First-principles data

Au₂Pd₃La (P6/mmm) / PET-OMat-S (machine-learned potential) / formation enthalpy -0.64 eV atom⁻¹
Li2Na2ZrS3Se (P1) / r²SCAN (remark: without LO-TO splitting) / ω_max(Γ) 387 cm⁻¹
AlNb₂Ta (P4/mmm) / GGA-PBEsol / formation enthalpy -0.16 eV atom⁻¹
Cd3HgTe4 (P3m1) / GGA-PBEsol / calculated E_gap 0.18 eV [measured: Cd0.75Hg0.25Te (alloy, F-43m): optical gap = 1.03 eV (film, electrodeposited, annealed at 300 C, optical absorption)]
ordered LaZnAs₀.₂₅P₀.₇₅ (Imm2) / GGA-PBEsol / calculated E_gap 0.00 eV
MnLiCsTe₂ (I4̄m2), -1.6% (001) biaxial strain / GGA-PBEsol (remark: not the ground state) / largest atomic spin magnetic moment 4.322 μ_B / energy difference ΔE with respect to the unstrained lattice 2.148 meV/atom / average in-plane stress (σxx + σyy)/2 (tensile > 0) -0.706 GPa
ordered Cd₀.₂Zn₀.₈Se₀.₈Te₀.₂ (R3m), -0.8% (112̄0) biaxial strain / r²SCAN / energy difference ΔE with respect to the unstrained lattice 1.095 meV/atom / average in-plane stress (σxx + σyy)/2 (tensile > 0) -0.879 GPa
ordered Hf₀.₂₅Ti₀.₇₅N (Pmmm) / rSCAN / DOS near EF (about ±0.2 eV) 0.386 states/eV per atom
In3Al2N2As3 (R3m) / r²SCAN / theoretical density 5.243 g/cm^3 / mean distance to the closest neighbouring atom 2.255 Å / lattice parameter a 3.871 Å / lattice parameter c 47.69 Å / ⟨dNN⟩ (As site, 4-fold coordination) 2.480 Å
YGaSe3 (P3m1) / mBEEF / hole effective mass (harmonic mean over directions) 0.599 m₀
ZnCaFr₂I₆ (P3̄m1) / PET-MAD-S 1.6 (machine-learned potential) / incompressibility 11 GPa
NiAs-type ScTe (P6₃/mmc), under uniaxial strain of +3% in the [112̄0] direction, other dimensions fixed / HSE (remark: doubtful) / average electron speed at the Fermi level 4.474 10⁵ m/s